Computed values

Th3P4-type Hf₃N₄ | HSE06 hybrid DFT | calculated smallest direct gap: 1.95 eV [experiment: band gap 1.8 eV (cubic Th3P4 type, nearly direct; spectroscopy combined with theory, soft X-ray spectroscopy)]
AlGe₂As in I-42d, No. 122 | HSE06 hybrid DFT | volume per atom: 23.7 A^3/atom